crystal, symmetry, system, theory, remark, result
3C-SiC, F-43m, "C on Si's site next to O on C's site, 3C polytype, charge +1, spin 1/2, about C3v symmetry, nucleus: Si with 4 C at 1.87 to 1.94 Å, 3.05 Å from the atom with the most spin, mean of 6 alike", HSE06 hybrid DFT, the isotropic part lacks core polarization, isotropic hyperfine interaction with the ²⁹Si nucleus -14.2 MHz; anisotropic HF interaction constant b for ²⁹Si (defined by A∥ = a + 2b) -2.08 MHz
am-Ga₂O₃, -, "O atom (bonded to 3 Ga; 3.13 Å from the defect) at interstitial H (charge -1; as a hydroxyl; nearest metals Ga at 2.4 Å, Ga at 2.5 Å, Ga at 2.7 Å, Ga at 2.9 Å and Ga at 3.2 Å)", LAK on r2SCAN geometries, such values missed their lab check; a learned potential made the glass; metals trap two of the electrons; includes a lasting rearrangement of the glass, ¹⁷O quadrupolar coupling constant C_Q 6.45 MHz